DFT results

underdense amorphous InGaZnO4 of density 4.75 g/cm³, O atom (bonded to 1 In, 1 Ga and 1 Zn; 3.32 Å from the defect) at interstitial H (charge +1; as a hydroxyl; nearest metals Ga at 2.2 Å, Zn at 2.3 Å, Zn at 2.4 Å, In at 3.1 Å and Ga at 3.1 Å) by DFT (r2SCAN) (remark: not checked against measurements; a learned potential made the glass; includes a lasting rearrangement of the glass; without the cell's charged background, about 0.2 eV higher per unit of positive charge; with the core hole its sign may differ) → initial-state ΔBE(O 1s) vs. the O mean in the defect-free film 0.36 eV, ΔE_B(O 1s, initial state) with respect to the same site in the defect-free cell -0.06 eV
indium zinc oxide (amorphous, 1 In per 2 Zn), O atom (bonded to 2 In and 2 Zn; 3.66 Å from the defect) at interstitial H (charge +1; as a hydroxyl; nearest metals Zn at 2.5 Å, Zn at 2.5 Å, In at 2.7 Å, In at 2.9 Å and Zn at 3.1 Å) by DFT (r2SCAN) (remark: not checked against measurements; a learned potential made the glass; includes a lasting rearrangement of the glass; without the cell's charged background, about 0.2 eV higher per unit of positive charge; with the core hole its sign may differ) → initial-state ΔBE(O 1s) vs. the O mean in the defect-free film 0.20 eV, ΔE_B(O 1s, initial state) with respect to the same site in the defect-free cell -0.03 eV
amorphous multicomponent oxide with In, Ga and Zn cations in a mole ratio of 5:1:3, O atom (bonded to 3 In and 1 Zn; 2.71 Å from the defect) at interstitial H (charge -1; as H on metal; nearest metals Zn at 1.6 Å, Zn at 1.7 Å, Zn at 2.9 Å, In at 2.9 Å and Ga at 3.0 Å) by DFT (r2SCAN) (remark: not checked against measurements; a learned potential made the glass; usually not the lowest form at this charge; without the cell's charged background, about 0.2 eV higher per unit of positive charge; with the core hole its sign may differ) → initial-state ΔBE(O 1s) vs. the O mean in the defect-free film 0.18 eV, ΔE_B(O 1s, initial state) with respect to the same site in the defect-free cell 0.07 eV
amorphous multicomponent oxide with In, Ga and Zn cations in a mole ratio of 1:3:2, O atom (bonded to 2 Ga and 1 Zn; 3.27 Å from the defect) at an O vacancy (charge +2; the missing O was bonded to 1 In, 1 Ga and 1 Zn; nearest metals Zn at 1.7 Å, Ga at 2.0 Å, In at 2.3 Å, Ga at 2.6 Å and Ga at 2.8 Å) by DFT (r2SCAN) (remark: not checked against measurements; a learned potential made the glass; without the cell's charged background, about 0.2 eV higher per unit of positive charge; with the core hole its sign may differ) → initial-state ΔBE(O 1s) vs. the O mean in the defect-free film -0.05 eV, ΔE_B(O 1s, initial state) with respect to the same site in the defect-free cell 0.15 eV
gallium zinc oxide (amorphous, 1 Ga per 1 Zn), O atom (bonded to 2 Ga and 1 Zn; 2.76 Å from the defect) at interstitial H (charge -1; as a hydroxyl; nearest metals Ga at 2.3 Å, Zn at 2.5 Å, Zn at 2.8 Å, Zn at 2.9 Å and Zn at 3.0 Å) by DFT (r2SCAN) (remark: not checked against measurements; a learned potential made the glass; metals trap two of the electrons, and in HSE06 such forms are almost never as stable as charge +1; includes a lasting rearrangement of the glass; without the cell's charged background, about 0.2 eV higher per unit of positive charge; with the core hole its sign may differ) → initial-state ΔBE(O 1s) vs. the O mean in the defect-free film 0.23 eV, ΔE_B(O 1s, initial state) with respect to the same site in the defect-free cell 0.10 eV
amorphous multicomponent oxide with In, Ga and Zn cations in a mole ratio of 2:1:2, O atom (bonded to 3 In and 1 Ga; 3.16 Å from the defect) at an O vacancy holding one H (charge -1; as H on metal; the missing O was bonded to 3 In and 1 Ga; nearest metals Ga at 1.6 Å, In at 2.2 Å, In at 2.4 Å, In at 2.5 Å and Ga at 3.4 Å) by DFT (r2SCAN) (remark: not checked against measurements; a learned potential made the glass; it may ionize in a larger cell; metals trap two of the electrons, and in HSE06 such forms are almost never as stable as charge +1; includes a lasting rearrangement of the glass; without the cell's charged background, about 0.2 eV higher per unit of positive charge; with the core hole its sign may differ) → initial-state ΔBE(O 1s) vs. the O mean in the defect-free film 0.23 eV, ΔE_B(O 1s, initial state) with respect to the same site in the defect-free cell -0.04 eV
amorphous multicomponent oxide with In, Ga and Zn cations in a mole ratio of 1:2:1, O atom (bonded to 1 In and 2 Ga; 3.54 Å from the defect) at an O vacancy holding one H (charge -1; as H on metal; the missing O was bonded to 1 Ga and 3 Zn; nearest metals Zn at 1.7 Å, Zn at 1.8 Å, Zn at 2.3 Å, Ga at 2.8 Å and In at 3.5 Å) by DFT (r2SCAN) (remark: not checked against measurements; a learned potential made the glass; metals trap two of the electrons, and in HSE06 such forms are almost never as stable as charge +1; without the cell's charged background, about 0.2 eV higher per unit of positive charge; with the core hole its sign may differ) → initial-state ΔBE(O 1s) vs. the O mean in the defect-free film -0.76 eV, ΔE_B(O 1s, initial state) with respect to the same site in the defect-free cell 0.09 eV
gallium zinc oxide (amorphous, 1 Ga per 2 Zn), O atom (bonded to 1 Ga and 3 Zn; 3.43 Å from the defect) at an O vacancy (charge 0; the missing O was bonded to 1 Ga and 2 Zn; nearest metals Ga at 1.5 Å, Zn at 1.6 Å, Zn at 2.0 Å, Ga at 3.1 Å and Zn at 3.6 Å) by DFT (r2SCAN) (remark: not checked against measurements; a learned potential made the glass; with the core hole its sign may differ) → initial-state ΔBE(O 1s) vs. the O mean in the defect-free film 0.30 eV, ΔE_B(O 1s, initial state) with respect to the same site in the defect-free cell 0.15 eV